Simulation summary

Calculations on gaseous PCl2(NEtMe) (name: dichloro(ethylmethylamino)phosphine) with ωB97M-V//ωB97X-D3(BJ) yield a proportion of P 3p character in the extra electron's orbital in the optimised anion structure of 68 %, a proportion of Cl 3p character in the extra electron's orbital in the optimised anion structure of 17 %, a proportion of N 2p character in the extra electron's orbital in the optimised anion structure of 9 % and a root-mean-square (RMS) radius of the orbital occupied by the extra electron in the geometry-optimized anion of 1.9 Å. With ωB97M-V//ωB97X-D3(BJ), we obtain for gaseous PPhCl2 (name: dichloro(phenyl)phosphine) a proportion of P 3p character in the extra electron's orbital in the optimised anion structure of 71 %, a proportion of Cl 3p character in the extra electron's orbital in the optimised anion structure of 18 %, a proportion of C 2p character in the extra electron's orbital in the optimised anion structure of 9 % and a root-mean-square (RMS) radius of the orbital occupied by the extra electron in the geometry-optimized anion of 2.0 Å.